DFT results

* KLaCu2As2 [P-3m1]: r2SCAN net moment 0.00 μB/atom